DFT results

PBEsol+DMFT run on FePd5Sb [P4/mmm], -2.25% uniaxial strain along [110], other dimensions held finished: largest lasting magnetic moment of any d shell in the paramagnetic regime = 3.029 μB, maximum instantaneous local moment of a d shell = 3.124 μB
DFT (PBEsol) run on rhombohedral NbVRu3Pb2 [R3m, #160], lattice fixed to that of NbVRu3Ge2 finished: theoretical bandgap energy = 0.00 eV
N12 run on hexagonal PtCo3Ge2 [P-6m2, #187] finished: near-Fermi-level density of states (DOS, window half-width ≈ 0.2 eV) = 0.845 states/eV per atom, spin polarization near the Fermi level = -19.12 %, maximum site-projected spin moment = 0.536 μB
r2SCAN meta-GGA run on orthorhombic Mn2N [Pbcn, #60], FM finished: theoretical bandgap energy = 0.00 eV